AlLiO2 in No. 122 by DFT (PBEsol) -> wavenumber of the lowest-lying optical phonon at the Brillouin zone centre (negative if imaginary) 291.1 cm-1
PdRb2OSe in No. 44 by DFT (PBEsol) -> wavenumber of the lowest-lying optical phonon at the Brillouin zone centre (negative if imaginary) 49.76 cm-1, zero-frequency electronic refractive index (directional average) 2.353
ordered In0.5Al0.5N in No. 166 by r2SCAN meta-GGA -> wavenumber of the lowest-lying optical phonon at the Brillouin zone centre (negative if imaginary) 190.9 cm-1, orientation-averaged phonon thermal conductivity at 300 K 13.35 W/(m K), lattice thermal conductivity κ⊥ (normal to c) at 300 K 12.83 W/(m K), lattice contribution to the c-axis thermal conductivity at 300 K 14.39 W/(m K), κl,avg (300 K, no isotope scattering) 13.36 W/(m K)
B2 PdMn, -2% isotropic strain within the (110) plane by DFT (PBEsol) (remark: not the ground state) -> wavenumber of the lowest-lying optical phonon at the Brillouin zone centre (negative if imaginary) 202.6 cm-1